Simulation summary

1. amorphous SiO2 with 4.1×10¹⁴ OH/cm², reaction O-[C3H9Si]* + HfCp(OMe)3 → O-Hf(C5H5)(OMe)2* + [C3H9Si]OMe (HfCp(OMe)3 = (cyclopentadienyl)trimethoxohafnium) at a full inhibitor layer of (dimethylamino)trimethylsilane (bound by SiMe3(NMe2) + H* → SiC3H9* + C2H7N; 2.8 per nm²), less one molecule per cell,, A = 1.45 nm² per cell: optB88-vdW//r²SCAN+rVV10 (remark: not checked against measurements; an unconfirmed saddle; one patch of a glass that a learned potential made; the slab has a lower form) transition-state energy (relative to the separated reactants) 0.88 eV, activation barrier (from the adsorbed state) 1.86 eV
2. clean (110) surface of tungsten, reaction Mo(PhEt)2 → C16H19Mo* + H* (by C-H scission; Mo(PhEt)2 = bis(ethylbenzene)molybdenum) at a full inhibitor layer of (dimethylamino)trimethylsilane (bound by SiMe3(NMe2) → SiC5H14N* + ½ H2; 2.0 per nm²), less one molecule per cell,, A = 1.48 nm² per cell: r²SCAN+rVV10 (remark: not checked against measurements; a structure isn't fully relaxed) transition-state energy (relative to the separated reactants) -2.38 eV, shift of the transition-state energy by the inhibitor (inhibited less uninhibited surface, each at its best site) 1.53 eV, reaction energy (from the separated reactants to the adsorbed products) -3.43 eV
3. clean TiN (100) facet, reaction HfCl4 → HfCl3* + Cl* at a full inhibitor layer of 3-hexyne (bound by hexyne → C6H9* + ½ H2; 2.8 per nm²), less one molecule per cell,, A = 1.78 nm² per cell: optB88-vdW//r²SCAN+rVV10 (remark: not checked against measurements; its electronic state is in doubt) transition-state energy (relative to the separated reactants) -0.98 eV, activation barrier (from the adsorbed state) 0.86 eV, shift of the transition-state energy by the inhibitor (inhibited less uninhibited surface, each at its best site) 0.86 eV, reaction energy (from the separated reactants to the adsorbed products) -1.00 eV
4. amorphous HfO2 with 6.7 OH per nm², reaction [C4H10N]* + HfCp(NMe2)3 → NMe2* + [C4H10N]Hf(C5H5)(NMe2)2 (HfCp(NMe2)3 = (cyclopentadienyl)tris(dimethylamido)hafnium) at a full inhibitor layer of butylamine (bound by BuNH2 + OH* → C4H10N* + H2O; 4.2 per nm²), less one molecule per cell,, 1.19 nm² cell: rev-vdW-DF2//r²SCAN+rVV10 (remark: not checked against measurements; from a constrained structure, not a true saddle; one patch of a glass that a learned potential made; the constraint may raise the top) transition-state energy (relative to the separated reactants) 0.75 eV, activation barrier (from the adsorbed state) 1.47 eV
5. clean (0001) surface of ruthenium, reaction Ru(tmm)(CO)3 → Ru(tmm)(CO)2* + CO* (Ru(tmm)(CO)3 = tricarbonyl(trimethylenemethane)ruthenium) at a full inhibitor layer of ethanol (bound by EtOH → C2H5O* + ½ H2; 5.7 per nm²), less one molecule per cell,, A = 1.57 nm² per cell: r²SCAN+rVV10 (remark: not checked against measurements; the inhibitors move aside, over an unknown barrier; the top may be a constrained point on the way into the layer) transition-state energy (relative to the separated reactants) 0.12 eV, shift of the transition-state energy by the inhibitor (inhibited less uninhibited surface, each at its best site) 4.05 eV
6. amorphous Si3N4 surface with 4.3 NH2 nm⁻² and 4.3 NH nm⁻², reaction [C5H9O2]* + MoCl5 → Cl* + [C5H9O2]MoCl4 at a full inhibitor layer of pivalic acid (bound by tBuCOOH + NH2* → C5H9O2* + NH3; 3.4 per nm²), less one molecule per cell,, A = 1.16 nm² per cell: r²SCAN+rVV10 (remark: not checked against measurements; its edge-sharing tetrahedra may be unusually reactive; one patch of a glass that a learned potential made; the slab has a lower form) transition-state energy (relative to the separated reactants) 1.77 eV, activation barrier (from the adsorbed state) 2.91 eV, reaction energy (from the separated reactants to the adsorbed products) -0.53 eV, reaction energy (from the separated reactants to the separated products) -0.08 eV
7. clean (110) surface of molybdenum, reaction Mo(CO)6 → Mo(CO)5* + CO* at a full inhibitor layer of butanethiol (bound by BuSH → C4H9S* + ½ H2; 5.9 per nm²), less one molecule per cell,, A = 1.54 nm² per cell: rev-vdW-DF2//r²SCAN+rVV10 (remark: not checked against measurements; a higher saddle may lie on the way; from a constrained structure, not a true saddle; the inhibitors move aside, over an unknown barrier) transition-state energy (relative to the separated reactants) -1.09 eV, shift of the transition-state energy by the inhibitor (inhibited less uninhibited surface, each at its best site) 3.53 eV
8. amorphous Al2O3 with 7.2×10¹⁴ OH/cm², reaction [C2H3O2]* + MoOCl4 → Cl* + [C2H3O2]MoOCl3* at a full inhibitor layer of acetic acid (bound by AcOH + OH* → C2H3O2* + H2O; 5.4 per nm²), A = 1.11 nm² per cell: HSE06-D3(BJ)//r²SCAN+rVV10 (remark: not checked against measurements; an unconfirmed saddle; one patch of a glass that a learned potential made; other bonds change too; the reference layer relaxed to a lower form; the slab has a lower form) transition-state energy (relative to the separated reactants) 1.12 eV, activation barrier (from the adsorbed state) 2.12 eV
9. hydroxylated m-ZrO2(-111) surface (4.5 bridging OH/nm²), reaction [C4H10O3P]H* + Ru(EtCp)2 → [C4H10O3P]Ru(EtCp)* + EtCpH (Ru(EtCp)2 = bis(ethylcyclopentadienyl)ruthenium) at a full inhibitor layer of butylphosphonic acid (bound by BuPO3H2 + OH* → PC4H10O3* + H2O; 4.5 per nm²), less one molecule per cell,, A = 1.33 nm² per cell: r²SCAN+rVV10 (remark: not checked against measurements; from a constrained structure, not a true saddle; the reference layer relaxed to a lower form) transition-state energy (relative to the separated reactants) 2.06 eV, activation barrier (from the adsorbed state) 3.02 eV
10. amorphous WO3 with 4.1 × 10¹⁴ OH/cm² (model of W native oxide), reaction O-[C3H9Si]* + Ru(EtCp)2 → O-Ru(EtCp)* + [C3H9Si]EtCp (Ru(EtCp)2 = bis(ethylcyclopentadienyl)ruthenium) at a full inhibitor layer of (dimethylamino)trimethylsilane (bound by SiMe3(NMe2) + H* → SiC3H9* + C2H7N; 2.7 per nm²), A = 1.46 nm² per cell: r²SCAN+rVV10 (remark: not checked against measurements; from a constrained structure, not a true saddle; one patch of a glass that a learned potential made) transition-state energy (relative to the separated reactants) 4.38 eV, activation barrier (from the adsorbed state) 5.05 eV